ZnHfN2 (R-3m, No. 166) / DFT (PBEsol) / directionally averaged hole effective mass (harmonic mean) 0.583 m_e / Hill-averaged shear modulus GH 56.34 GPa / isotropic Young's modulus in the Voigt–Reuss–Hill (VRH) scheme 155.3 GPa / C11 456.6 GPa / C12 139.4 GPa
half-Heusler ZrIrSb / AK13 / directionally averaged hole effective mass (harmonic mean) 0.351 m_e
Sn2PtS3Se3 (Cm, No. 8) / r2SCAN meta-GGA / directionally averaged hole effective mass (harmonic mean) 0.659 m_e
Al5P4As (I-4) / r2SCAN meta-GGA / directionally averaged hole effective mass (harmonic mean) 0.347 m_e
HgSn4S5 (R-3m, No. 166) / HSE06 hybrid DFT (remark: doubtful: the gap is so narrow that the bands may be inverted) / directionally averaged hole effective mass (harmonic mean) 0.236 m_e
Ca2ZnO3 (P-3m1, No. 164) / r2SCAN meta-GGA / directionally averaged hole effective mass (harmonic mean) 0.929 m_e
CaLiP (P63/mmc, No. 194) / rev-vdW-DF2 / directionally averaged hole effective mass (harmonic mean) 0.264 m_e / Hill-averaged shear modulus GH 44.43 GPa / isotropic Young's modulus in the Voigt–Reuss–Hill (VRH) scheme 104.1 GPa / C11 126.1 GPa / C12 26.73 GPa
KNO2 (Amm2) / DFT (PBEsol) / directionally averaged hole effective mass (harmonic mean) 2.879 m_e